With r²SCAN, we obtain for Co substituting for Ru in RuAgO4 in C2/c (1 in 4) an average DOS within approximately ±0.4 eV of the Fermi level of 0.421 states/eV per atom. Calculations on the (110) surface of Co2Pd2Ni in I4mm (5.5 Å film) with MACE-MPA-0 (machine-learned potential) yield a specific surface energy of 1.88 J/m2. With PET-OMAD-S (machine-learned potential), we obtain for Sr₅BaN₃H₃ in #157 a shear modulus (VRH average) of 23.07 GPa, a Young's modulus (Voigt–Reuss–Hill average) of 57.23 GPa, a largest normal-mode wavenumber at the simulation cell's Brillouin-zone center of 733.6 cm-1, an alloy formation enthalpy from the P3̄m1 parent compounds Ba₂NH and Sr₂NH of 3.222 meV atom⁻¹, a Poisson's ratio νH in the Hill approximation of 0.241 and an aggregate compressional wave velocity VP of 3.925 km s⁻¹. With r²SCAN, we obtain for the (010) surface of Sr2AgAl in P21/m (7.0 Å film) an avg. NN distance rNN of 2.932 angstrom, an extent of the slab's atomic coordinates along the surface normal of 4.791 angstrom and a smallest interatomic separation of 2.513 angstrom. With r²SCAN, we obtain for a neutral interstitial H atom (Hᵢ) in lanthanum ruthenium germanide (LaRuGe) in #129 (24-atom cell, chemical potentials of the pure elements) a defect formation enthalpy ΔHf of -0.67 eV. Calculations on a (110)-oriented Ge₂SnTe₄ surface in #12 (3.9 Å slab) with HSE06 (remark: doubtful: it includes the strain energy of another functional's geometry) yield a specific surface energy of 0.21 J/m2. Calculations on a Sb atom occupying a Se lattice site (Sb(Se)) (site 2 of 4) in titanium hafnium tantalum selenide (TiHf₂TaSe₈) in #10 (1 in every 16 substituted) with optB88-vdW (remark: doubtful: it includes the strain energy of another functional's geometry) yield a substitution energy E_sub of 1.66 eV. With SOGGA, we obtain for a neutral In-site vacancy (V(In)) (site 2 of 3) in intermetallic BaAg₆In₆ in #12 (26-atom simulation cell) an average DOS within approximately ±0.4 eV of the Fermi level of 0.392 states/eV per atom.